DFT results

SiO2(101) (α-cristobalite, 4.9 single silanols/nm²), reaction O-SiH(NMe2)(OH)* + H2O → O-SiH(OH)2* + HNMe2 (co-reactant's ligand exchange; following O-H* + SiH(NMe2)3 → O-SiH(NMe2)2* + HNMe2 and then O-SiH(NMe2)2* + H2O → O-SiH(NMe2)(OH)* + HNMe2; the grafted Si is bonded to one O of the surface), simulation box cross-sectional area: 1.63 nm2 by HSE06-D3(BJ)//r2SCAN+rVV10 with a ωB97M-V cluster correction (remark: r2SCAN+rVV10 missed its lab check on barriers; a higher saddle may lie on the way) => activation barrier (from the adsorbed state) 0.85 eV, transition-state energy (relative to the separated reactants) 0.00 eV